Task: estimate the r2SCAN result for CaYAgIn (space group F-43m).
Answer: nearest-neighbour bond length d(Ca–Ag) 3.22 Å, nearest-neighbour bond length d(Ca–In) 3.22 Å and nearest-neighbour bond length d(Y–Ag) 3.22 Å

Task: estimate the r2SCAN+rVV10 result for CsIn5Br6 (space group C2/m).
Answer: nearest-neighbour bond length d(In–Br) 3.05 Å and nearest-neighbour bond length d(Cs–Br) 3.44 Å

Task: estimate the r2SCAN+U result for CsK2VF6 (space group P2_1/c).
Answer: nearest-neighbour bond length d(V–F) 1.94 Å, nearest-neighbour bond length d(K–F) 2.61 Å and nearest-neighbour bond length d(Cs–F) 2.79 Å

Task: estimate the r2SCAN result for Sr3BO5 (space group I4/mcm).
Answer: nearest-neighbour bond length d(B–O) 1.48 Å and nearest-neighbour bond length d(Sr–O) 2.49 Å

Task: estimate the r2SCAN result for CaCu2SnS4 (space group I-42m).
Answer: nearest-neighbour bond length d(Cu–S) 2.34 Å, nearest-neighbour bond length d(Sn–S) 2.42 Å and nearest-neighbour bond length d(Ca–S) 2.71 Å

Task: estimate the r2SCAN result for W2Mo (space group Fmmm).
Answer: nearest-neighbour bond length d(W–Mo) 2.74 Å

Task: estimate the r2SCAN result for ordered Cs1.5Rb0.5ZnSn (space group Pm).
Answer: nearest-neighbour bond length d(Zn–Sn) 2.57 Å, nearest-neighbour bond length d(Rb–Zn) 3.85 Å and nearest-neighbour bond length d(Cs–Zn) 3.86 Å

Task: estimate the r2SCAN+rVV10 result for Rb2PdBrCl3 (space group Amm2).
Answer: nearest-neighbour bond length d(Pd–Cl) 2.32 Å, nearest-neighbour bond length d(Pd–Br) 2.44 Å and nearest-neighbour bond length d(Rb–Cl) 3.31 Å

Task: estimate the r2SCAN+U result for Ca3FeRhO6 (space group R-3c).
Answer: nearest-neighbour bond length d(Rh–O) 2.02 Å, nearest-neighbour bond length d(Fe–O) 2.08 Å and nearest-neighbour bond length d(Ca–O) 2.31 Å

Q: What does r2SCAN give for TaMnZn (space group R-3m)?
A: The d_NN(Mn–Mn) is 2.46 Å, the d_NN(Zn–Zn) is 2.48 Å, the nearest-neighbour bond length d(Mn–Zn) is 2.49 Å and the nearest-neighbour bond length d(Ta–Mn) is 2.79 Å.

Q: What does r2SCAN+U give for manganic fluoride (space group Pm-3m)?
A: The nearest-neighbour bond length d(Mn–F) is 1.92 Å.

Q: What does r2SCAN+rVV10 give for Na8Sb2Po (space group Immm)?
A: The d_NN(Na–Na) is 3.12 Å, the nearest-neighbour bond length d(Na–Sb) is 3.15 Å and the nearest-neighbour bond length d(Na–Po) is 3.20 Å.

Q: What does r2SCAN give for ScMoSi (space group Pnma)?
A: The nearest-neighbour bond length d(Mo–Si) is 2.52 Å and the nearest-neighbour bond length d(Sc–Si) is 2.76 Å.

Q: What does r2SCAN give for Ca2SnO2Se2 (space group C2/m)?
A: The nearest-neighbour bond length d(Sn–O) is 2.01 Å, the nearest-neighbour bond length d(Ca–O) is 2.28 Å and the nearest-neighbour bond length d(Sn–Se) is 2.73 Å.

Q: What does r2SCAN give for La3In4Ga2 (space group C2/m)?
A: The nearest-neighbour bond length d(In–Ga) is 2.64 Å, the nearest-neighbour bond length d(La–Ga) is 3.24 Å and the nearest-neighbour bond length d(La–In) is 3.33 Å.

Task: estimate the r2SCAN+rVV10 result for H2SeO3 (space group P212121).
Answer: nearest-neighbour bond length d(H–O) 0.99 Å and nearest-neighbour bond length d(Se–O) 1.66 Å